Simulation summary

* GaAlGeO5 (Pnnm, #58): DFT (r2SCAN) mass density 4.39 g/cm3, cohesion energy 5.35 eV per atom
* zinc iron sulfide Zn6Fe10S21 (P1, #1): DFT (r2SCAN) mass density 3.53 g/cm3, formation energy ΔEcp relative to the most competing phases 56 meV per atom, cohesion energy 3.81 eV per atom